When CaTeF6 in Fm-3m is calculated with HSE06, the calculated minimum vertical gap between the valence and conduction bands is 5.75 eV, the calculated fundamental gap including spin–orbit effects is 5.41 eV and the calculated minimum vertical band gap in the presence of SOC is 5.41 eV. We ran HSE06 on Sb(SeO3)F in P2_1/m and found that its calculated minimum vertical gap between the valence and conduction bands is 4.97 eV, its calculated fundamental gap including spin–orbit effects is 4.78 eV and its calculated minimum vertical band gap in the presence of SOC is 4.91 eV.